DFT results

## K2PdF4 (space group I4/mmm)
MACE-MPA-0 (machine-learned potential) results
lowest Γ-point phonon frequency excluding acoustic modes (imaginary reported as negative): 72.83 cm^-1

## NbZr3C2Ge2 (space group Cmm2)
TPSS results
DOS near EF (about ±0.2 eV): 0.547 states/eV per atom

## HfRh3 (space group Pm-3m), P = 10 GPa
PBEsol results
a-axis lattice constant: 3.841 Å
density ρ: 14.28 g/cm³
average nearest-neighbor distance ⟨dNN⟩: 2.716 Å
smallest first-neighbour distance of rhodium: 2.716 Å
largest Rh–ligand distance in the first coordination shell: 2.716 Å
ΔV/V0: -3.625 %
lab value: HfRh3 (Cu3Au type, Pm-3m) at ambient pressure: a = 3.912 Å

## WSO6 (space group P4mm)
PW91 results
remark: doubtful
directionally averaged hole effective mass (harmonic mean): 1.456 mₑ

## MoSnTe4 (space group P-6m2), at the lattice parameters of MoVTe4
r2SCAN results
calculated band gap: 0.00 eV

## NaSr2LaTi4O12 (space group P-42m), ε_biax = -0.8% in the (001) plane
PBE results
calculated band gap: 1.87 eV

## Ge3Sn3N8 (space group Pm), +1% uniaxial strain along [001]
PBE results
conduction-band effective mass: 0.13 mₑ

## InGaAl2N4 (space group P-42m)
PBEsol results
bulk modulus K: 179 GPa

## ordered Zr0.25Ti1.75N (space group Amm2), [001] axis strained uniaxially by -1%
PBEsol results
DOS near EF (about ±0.4 eV): 0.533 states/eV per atom

## ZrS2, atomically thin sheet, under an in-plane biaxial strain of +2%
PBEsol results
ionization energy: 6.50 eV

## TiSi3O8 (space group C222)
PBEsol results
conduction-band effective mass: 3.32 mₑ

## 2H-Si0.5Ge0.5
PBEsol results
G_Hill: 55.95 GPa
E_VRH: 136.7 GPa
energy relative to the Cm phase: 19.88 meV per atom